Simulation summary

Compound; Symmetry; System; Functional; Result
(11-20) V4AuAlC2 surface; P-6m2, hexagonal; film thickness 7.2 Å; r2SCAN; D(E) averaged from about 0.2 eV below to about 0.2 eV above E_F 0.742 states/eV per atom
Ca2Cu4ZnGe3; P-4m2, tetragonal; substitutional Al on the Zn site (AlZn), 1/4 substitution; r2SCAN; energy of substitution -0.33 eV